Calculated properties

scalar-relativistic r2SCAN predicts that an isolated pair of neutral Lu and W atoms (lowest electronic state found, the interaction energy over the bare nuclei's repulsion) (remark: not checked against measurements; lacks spin-orbit coupling, which matters here) has a screening function (1.1 Å apart) of 0.00223, a screening function (1.2 Å apart) of 0.00148, a screening function (1.3 Å apart) of 0.000982, a screening function (1.4 Å apart) of 0.000639, a screening function (1.5 Å apart) of 0.000405 and a screening function (1.6 Å apart) of 0.000249.

ωB97M-V//ωB97X-D3(BJ) gives the gas-phase dissociation SnH3(NEt2)⁻ → SnH3⁻ + NEt2 (remark: not checked against measurements; the ion is at best metastable) a dissociation energy at 0 K of 0.42 eV.

DFT (PBEsol) gives the band of the Si-H stretch of SiH bonded to three Si (the higher in wavenumber of 2 such; one mode per cell) at the reacting site after the step Si-H* + SiMe3(NMe2) → Si-SiMe3* + HNMe2 on Si(110), with one H on each top Si atom (1.3 nm² cell) (remark: not checked against measurements; the product may have lower forms; rough, from few k-points) an infrared intensity (per cell, summed over both in-plane directions) of 29 km/mol.

PBE0-D3(BJ)//ωB97X-D3(BJ) predicts that the gas-phase dissociative ionization e⁻ + BHCl → BH⁺ + Cl + 2 e⁻ (remark: not checked against measurements) has a thermochemical threshold energy at 0 K of 14.30 eV.